We ran MACE-MPA-0 (machine-learned potential) on tetragonal Cr₇Ru in I4/mmm (remark: without LO-TO splitting) and found that its highest-frequency Γ mode without LO–TO splitting is 287 cm-1.
When tetragonal K₂InBr₄Cl in I4mm is calculated with PET-OMat-S (machine-learned potential) (remark: without LO-TO splitting), the highest-frequency Γ mode without LO–TO splitting is 302 cm-1.